Calculated properties

Compound  Symmetry  Case  Theory  Remark  Result
BaPd5As2  Immm  -  r²SCAN  -  lowest plasmon 18.76 eV; width of hyperbolic range 0.00 eV
PuHgAc2O8  P2/m  -  r²SCAN  -  field gradient Vzz (Hg) -72.1 ×10²¹ V/m²; field gradient's asymmetry (Hg) 0.13; quadrupole coupling size (Hg) 674 MHz; highest NQR line (Hg) 338 MHz
IrTa2S6  C2/m  193Ir Mössbauer resonance  r²SCAN+rVV10  -  quadrupole splitting (Ir) 1.79 mm/s; field gradient Vzz (Ir) 11.6 ×10²¹ V/m²; field gradient's asymmetry (Ir) 0.05
Mg0.938Cr0.062O  Fm-3m  chemically disordered alloy  HSE  -  calculated band gap 2.99 eV
Au2Rh2Ba5  Cmce  197Au Mössbauer resonance  r²SCAN  -  quadrupole splitting (Au) -0.84 mm/s; field gradient Vzz (Au) -7.90 ×10²¹ V/m²; field gradient's asymmetry (Au) 0.15
AgHgC2O6  C2/c  -  r²SCAN  -  field gradient's asymmetry (Ag) 0.16; field gradient Vzz (Hg) 18.9 ×10²¹ V/m²; field gradient's asymmetry (Hg) 0.82; quadrupole coupling size (Hg) 177 MHz; highest NQR line (Hg) 97.8 MHz
Ni3FeLa2As4  P-4m2  -  r²SCAN  -  energy above hull 36 meV/atom
Bi3AuBa3  Imm2  197Au Mössbauer resonance  r²SCAN+rVV10  -  quadrupole splitting (Au) 3.92 mm/s; field gradient Vzz (Au) 36.7 ×10²¹ V/m²; field gradient's asymmetry (Au) 0.20
rutile TiO2  P42/mnm  C on Ti's site  r²SCAN with HSE06 band edges  -  transition level above valence band (+4/0) 0.70 eV; transition level below conduction band (+4/0) 2.68 eV
CoCaP4O12  C2/c  at 300 K  r²SCAN+U  -  lattice thermal conductivity 2.0 W/(m K); isotopically pure lattice thermal conductivity 2.0 W/(m K); lattice thermal conductivity in 100 nm grains 1.7 W/(m K); lattice thermal diffusivity 1.0 mm²/s; heat capacity weighted anharmonic linewidth percent of frequency 2.2
In2Ir3S2  R-3m  193Ir Mössbauer resonance  r²SCAN  -  quadrupole splitting (Ir) -0.71 mm/s; field gradient Vzz (Ir) -4.50 ×10²¹ V/m²; field gradient's asymmetry (Ir) 0.36
In3PtIr2Mg3  P-62m  -  r²SCAN  -  quadrupole coupling size (Ir) 152 MHz; highest NQR line (Ir) 76.1 MHz; field gradient Vzz (Pt) 11.3 ×10²¹ V/m²; field gradient's asymmetry (Pt) 0.00
KGeO(PO4)  Pna21  Cl on O's site, site 4a at 0.23 0.55 0.69, in the growth that favours it most  r²SCAN with HSE06 band edges  further charges may be stable  formation energy with Fermi level in mid gap 1.22 eV
ordered CdTe0.75Se0.25  Pmm2  -  r²SCAN+rVV10  -  rms displacement at 298 K (Se, a) 0.129 Å; rms displacement at 298 K (Se, b) 0.132 Å; rms displacement at 298 K (Se, c) 0.144 Å
AuPdSr6Ba2  Fm-3m  -  r²SCAN  -  mean Bader charge (Sr) 0.70 e
ordered Sc0.25Ga0.75N  Cm  -  r²SCAN  -  rms displacement at 298 K (Sc, a) 0.068 Å; rms displacement at 298 K (Sc, b) 0.062 Å; rms displacement at 298 K (Sc, c) 0.063 Å; rms displacement at 298 K (Ga, a) 0.063 Å; rms displacement at 298 K (Ga, b) 0.062 Å; rms displacement at 298 K (Ga, c) 0.062 Å
MnCo3Ge2  P-3m1  -  r²SCAN  -  Young's modulus 166 GPa; universal anisotropy index 0.70
a-Ti0.9B0.1O1.95/4H-SiC gate stack  -  -  r²SCAN with hybrid band edges  a learned potential made the glass; this method missed its lab check  hole barrier 2.131 eV
Ta2Nb5Fe  Pbam  -  r²SCAN  -  Neel temperature 214 K; fastest magnon speed 17 km/s; slowest magnon speed 2.8 km/s
cubic GaSb (110)/orthorhombic PdSe2 (001) interface  -  -  r²SCAN+rVV10 with HSE06 band edges  -  conduction offset (film less substrate) 0.26 eV
Al3VHf2  R-3m  -  r²SCAN + SOC  -  orbital moments (spins along c, Hf) -0.050 μB; orbital moments (spins along a, Hf) -0.045 μB
Ga2Ir4FeMn  P4/mmm  193Ir Mössbauer resonance  r²SCAN  -  quadrupole splitting (Ir) -0.35 mm/s; field gradient Vzz (Ir) -2.08 ×10²¹ V/m²; field gradient's asymmetry (Ir) 0.79
β-KBiS2 (11-20)/rhombohedral KLaTe2 (10-11) interface  -  -  r²SCAN+rVV10 with HSE06 band edges  this method missed its lab check  conduction offset (film less substrate) -1.30 eV
IrBaSi2  R-3m  193Ir Mössbauer resonance  r²SCAN  -  quadrupole splitting (Ir) 3.85 mm/s; field gradient Vzz (Ir) 25.0 ×10²¹ V/m²; field gradient's asymmetry (Ir) 0.00
Ta3S2  Aem2  -  r²SCAN + SOC  The undoped crystal's own electrons and holes change the coefficient by 10 μV/K or more up to 10²⁰ per cm³ at 300 K, up to 10²⁰ at 600 K and up to 10²¹ at 900 K, and the second set's often at heavier doping and lower temperature too. Those values hang on the overlap, and on giving electrons and holes the same relaxation time. r2SCAN can close a real gap  undoped Seebeck coefficient (a, 300 K) -25 μV/K; undoped Seebeck coefficient (a, 600 K) -27 μV/K
neodymium iodate (Nd(IO3)3)  P21/c  Ca on the Nd site (Ca_Nd), in equilibrium with the phases into which the crystal would decompose  r²SCAN with HSE06 band edges  -  formation energy with Fermi level in mid gap 0.23 eV
Cu2O  P21/m  -  HSE06 + SOC  -  undoped Seebeck coefficient with scattering by density of states (300 K) -614 μV/K; undoped Seebeck coefficient with scattering by density of states (600 K) -339 μV/K; undoped Seebeck coefficient with scattering by density of states (900 K) -247 μV/K
hafnium pyroarsenate (HfAs2O7)  P21/c  As-on-Hf antisite defect (As_Hf), in the growth that favours it most  r²SCAN with HSE06 band edges  -  formation energy with Fermi level in mid gap 1.33 eV
Co2CaSiP  I4mm  -  r²SCAN  -  permittivity at 633 nm (ε1) 0.54
cubic TbHg (100) contact to orthorhombic CsPbBr3 (010)  -  -  r²SCAN+rVV10 with HSE06 band edges  this method failed a lab check: a barrier's change between two metals on one substrate; 4f levels left out  electron barrier 0.13 eV
sanbornite (barium disilicate)  -  La on the Ba site (La_Ba), in the growth that favours it most  r²SCAN with HSE06 band edges  further charges may be stable  formation energy with Fermi level at valence band top (charge +1) -3.83 eV
iron(III) phosphite (Fe2(HPO3)3)  P63/m  at 300 K  r²SCAN+U  -  four phonon percent of heat carrying phonons scattering 9; tunnelling percent of conductivity 7